First-principles data

gaseous InH2(OMe), name: dihydrido(methoxo)indium
functional: ωB97X-D3(BJ)
zero-point vibrational energy (ZPVE): 1.457 eV
lowest normal-mode frequency (harmonic): 95 cm^-1
maximum harmonic vibrational wavenumber: 3067 cm^-1

gaseous SiMe3(tBu), name: (tert-butyl)trimethylsilane
functional: ωB97X-D3(BJ)
zero-point vibrational energy (ZPVE): 6.364 eV

gaseous IrCp(CO)(PMe3)⁺, doublet, cation of: carbonyl(cyclopentadienyl)(trimethylphosphine)iridium
functional: ωB97X-D3(BJ)
zero-point vibrational energy (ZPVE): 5.732 eV

gaseous SiH2(PMe3)⁻, doublet, in loosely held pieces, anion of: dihydrido(trimethylphosphine)silicon
functional: ωB97X-D3(BJ)
remark: the ion is at best metastable
zero-point vibrational energy (ZPVE): 3.417 eV

gaseous Se(CF3)Cl, name: chloro(trifluoromethyl)selenium
functional: ωB97X-D3(BJ)
zero-point vibrational energy (ZPVE): 0.430 eV
lowest normal-mode frequency (harmonic): 55 cm^-1
maximum harmonic vibrational wavenumber: 1208 cm^-1

gaseous BCl2(O2CH), name: dichloro(formato)borane
functional: ωB97X-D3(BJ)
zero-point vibrational energy (ZPVE): 0.844 eV
lowest normal-mode frequency (harmonic): 61 cm^-1
maximum harmonic vibrational wavenumber: 3100 cm^-1

gaseous Ni(PH3)⁻, doublet, anion of: (phosphine)nickel
functional: ωB97X-D3(BJ)
zero-point vibrational energy (ZPVE): 0.673 eV
lowest normal-mode frequency (harmonic): 134 cm^-1
maximum harmonic vibrational wavenumber: 2473 cm^-1

gaseous YOBr, name: bromooxoyttrium
functional: ωB97X-D3(BJ)
zero-point vibrational energy (ZPVE): 0.078 eV